First-principles data

| formula | system | functional | remark | quadrupole coupling C_Q of ¹⁷O [MHz] | field-gradient asymmetry η |
|---|---|---|---|---|---|
| non-crystalline Ga2O3 | O atom (bonded to 3 Ga; 2.83 Å from the defect) at interstitial H (charge -1; as a hydroxyl; nearest metals Ga at 2.4 Å, Ga at 2.6 Å, Ga at 2.6 Å, Ga at 2.7 Å and Ga at 2.8 Å) | r²SCAN | such values missed their lab check; a learned potential made the glass; metals trap two of the electrons; includes a lasting rearrangement of the glass | 6.17 | 0.14 |